## gallium mononitride [P6₃mc, No. 186], ordered alloy formed by replacing 1 out of every 2 Ga atoms with In, wurtzite structure, neutral GaInN2 cell of symmetry P3m1, In fills whole (0001) planes, in shear on (10-10) along [-12-10], other stresses relaxed
PBEsol results
true shear stress at a shear strain of 21%: 11.3 GPa
true shear stress at a shear strain of 24.5%: 11.8 GPa
true shear stress at a shear strain of 28%: 11.6 GPa
true shear stress at a shear strain of 31.5%: 10.5 GPa

## gaseous ethylbenzene (PhEt), C atom (bonded to H and 2 C; the highest in binding energy of 3 such; one of 2 alike), isolated molecule
r2SCAN ΔSCF on r2SCAN+rVV10 geometries results
C 1s BE (vs. E_vac, one-point calibration to experiment): 290.11 eV
XPS chemical shift of C 1s vs. C bonded to 4 H in CH₄(g): -0.73 eV
initial-state component of the C 1s binding energy shift with respect to C coordinated by 4 H atoms in gaseous CH₄: 0.65 eV
final-state contribution to the C 1s core-level shift relative to C bonded to 4 H in gas-phase CH₄: -1.38 eV